Computed values

## Zr4RuCu (space group Cmmm)
DFT (PBEsol) results
elastic Debye temperature θ$_{D}$: 330.8 K

## Zn$_{2}$AlPN$_{4}$ (space group No. 82)
DFT (PBEsol) results
elastic Debye temperature θ$_{D}$: 716.9 K

## NiAg3 (space group P4/mmm)
DFT (PBEsol) results
elastic Debye temperature θ$_{D}$: 265.2 K

## CsYLuF7 (space group Amm2)
DFT (PBEsol) results
elastic Debye temperature θ$_{D}$: 317.8 K

## Ta3AsP2 (space group Fdd2)
PET-MAD-S 1.6 (machine-learned potential) results
elastic Debye temperature θ$_{D}$: 387.2 K

## ScPtCoIn (space group F-43m)
GAM results
elastic Debye temperature θ$_{D}$: 332.6 K

## VGeBi (space group I4mm)
HSE06 hybrid DFT results
elastic Debye temperature θ$_{D}$: 263.4 K

## Mo$_{2}$Al (space group No. 139)
DFT (PBEsol) results
elastic Debye temperature θ$_{D}$: 456.4 K